First-principles data

monoclinic Ga6Al2In4As3Sb9 (Cm, No. 8) by PET-OMat-S (machine-learned potential) → G_VRH 25.15 GPa, E_VRH 63.56 GPa, frequency of the highest optical mode at Γ in the computed cell 302.4 1/cm, mixing enthalpy with respect to R3m Ga2Al2AsSb3 and R3m Ga2In2AsSb3 -1.789 meV per atom, ν (Hill average) 0.264, empirical-model Hv 3.797 GPa
hexagonal Ti2GaAs3 (P-6m2, No. 187), (11-20) slab, 3.6 Å thick layer by PET-OMAD-S (machine-learned potential) → E_surf 0.83 J/m²
CdSe2O5 (C2/c), (001) surface, 5.2 Å film by PBEsol+D3 (remark: doubtful: it includes the strain energy of another functional's geometry) → E_surf 0.44 J/m²
orthorhombic Al4AsP2Sb (Pmm2, No. 25) by PBEsol (remark: doubtful: it includes the strain energy of another functional's geometry) → mixing enthalpy with respect to Pmm2 Al4As3Sb and Pmm2 Al4P3Sb 8.691 meV per atom
cubic SnPb3SeS3 (Pm-3m, No. 221) by PBE → bulk elastic modulus 51 GPa
rhombohedral Pt3Te5Se (R3, No. 146) by PBE+D3(BJ) → E_f -0.39 eV atom⁻¹
orthorhombic Ni2GeSi (Pmc2_1, No. 26), (010) slab, 11.5 Å thick layer by PBE → vacuum work function 4.33 eV
tetragonal Li2MnCoAs2 (P-4m2, No. 115), (001) slab, 18.7 Å thick layer by PBEsol (remark: doubtful) → magnetic moment per atom 0.25 μB/atom